Q: What does DFT (r2SCAN) give for a symmetric Σ11 (113)/[11̄0] tilt boundary in FCC Al?
A: The radius of the largest interstitial hole, to the nearest nucleus is 2.15 Å.

Q: What does DFT (r2SCAN) give for the Σ65 (970)[001] symmetric tilt grain boundary in bcc Mo?
A: The radius of the largest interstitial hole, to the nearest nucleus is 2.03 Å.

Q: What does DFT (r2SCAN) give for the Σ37 (610)[001] symmetric tilt grain boundary in bcc W?
A: The radius of the largest interstitial hole, to the nearest nucleus is 2.37 Å.

Q: What does DFT (r2SCAN) give for the Σ59 (71̄3)[112̄] symmetrical tilt grain boundary in face-centered cubic iridium?
A: The radius of the largest interstitial hole, to the nearest nucleus is 2.23 Å.

Q: What does DFT (r2SCAN) give for the Σ13 (431)[-111] symmetric tilt grain boundary in rock-salt TiN?
A: The radius of the largest interstitial hole, to the nearest nucleus is 2.04 Å.

Task: estimate the DFT (r2SCAN) result for the (213̄3) twin in hcp Ru.
Answer: radius of the largest interstitial hole, to the nearest nucleus 2.10 Å

Q: What does DFT (r2SCAN) give for the 47°-misoriented asymmetric (3̄ 7 6̄)/(3̄ 1 6̄) grain boundary in C11b-phase MoSi₂ (remark: a lower structure may exist)?
A: The radius of the largest interstitial hole, to the nearest nucleus is 2.20 Å.

Task: estimate the DFT (r2SCAN) result for the planar defect with a translation vector near [0.67 -0.67 0.5] derived from the (1 1 0) anti-phase boundary of shift 1/2[1 1̄ 1] in IrAl with the CsCl structure (remark: it slid to another displacement vector as it relaxed).
Answer: radius of the largest interstitial hole, to the nearest nucleus 1.93 Å

Q: What does DFT (r2SCAN) give for the Σ35 (513)[11-2] symmetric tilt grain boundary in bcc Ta (remark: may depend on the cell's size)?
A: The radius of the largest interstitial hole, to the nearest nucleus is 2.15 Å.

Task: estimate the DFT (r2SCAN) result for the 55.9° [110] (1̄ 1 11)/(7̄ 7 5) asymmetric tilt grain boundary in CsCl-type RuAl.
Answer: radius of the largest interstitial hole, to the nearest nucleus 2.04 Å

Task: estimate the DFT (r2SCAN) result for the 8.9° [111] asymmetric tilt grain boundary (0 1 1̄)/(1 5 6̄) in fcc Cu (remark: a lower structure may exist; may depend on the cell's size).
Answer: radius of the largest interstitial hole, to the nearest nucleus 1.93 Å

Task: estimate the DFT (r2SCAN) result for the asymmetric 35.4° grain boundary (1 -4 1)/(-11 -4 5) (Σ27) in fcc Ag.
Answer: radius of the largest interstitial hole, to the nearest nucleus 2.30 Å